crystal; system; theory; remark; result
Ge–Ge bond scission by NH2O⁻ in water for the germanium model cluster GeH(OH)2–GeH3; 3 additional explicit water molecules, 1 M etchant, associative mechanism; LC-ωPBE-D3(BJ)/SMD//B3LYP-D4; "this method missed its lab check; the change with temperature is unreliable; ωB97M-V's barriers for Ge and SiGe are far above those from measured etch rates"; log10 of the reaction rate per bond in 1/s from the Eyring equation at 80 °C with 1 M etchant -1.4
amorphous In-Ga-Zn-O (In:Ga:Zn = 1:4:1); "Ga atom (bonded to 4 O; 2.86 Å from the defect) at interstitial H (charge -1; as H on metal; nearest metals Ga at 1.7 Å, Ga at 1.8 Å, Ga at 2.7 Å, Ga at 2.9 Å and Zn at 3.2 Å)"; r2SCAN meta-GGA; "such values missed their lab check; a learned potential made the glass; usually not the lowest form at this charge; the sign means little, as η is near 1"; "quadrupole interaction constant C_Q of the ⁷¹Ga nucleus 12.8 MHz; η (EFG) 1"
amorphous Ga-Zn oxide (Ga:Zn = 5:1); "H atom (of a hydroxyl; nearest O at 0.970 and 1.90 Å; its O has Ga at 1.92 Å (which has 5 O), Ga at 2.17 Å (5 O)) at interstitial H (charge -1; as a hydroxyl; nearest metals Ga at 2.3 Å, Ga at 2.3 Å, Zn at 3.0 Å, Ga at 3.0 Å and Ga at 3.1 Å)"; HSE06 on r2SCAN geometries; "such values missed their lab check, which had only other elements; a learned potential made the glass; the structure isn't a minimum in HSE06; metals trap two of the electrons"; "²H quadrupolar coupling constant (C_Q) 0.278 MHz; η (EFG) 0.10"
amorphous In-Zn mixed oxide with a molar In-to-Zn ratio of 2:1; "Zn atom (bonded to 5 O; to 4 O without the defect; 2.52 Å from the defect) at interstitial H (charge +1; as a hydroxyl; nearest metals Zn at 2.4 Å, In at 2.5 Å, Zn at 2.5 Å, In at 2.9 Å and Zn at 3.1 Å)"; HSE06 on r2SCAN geometries; "such values missed their lab check; a learned potential made the glass"; nuclear quadrupole coupling constant C_Q of ⁶⁷Zn -27.2 MHz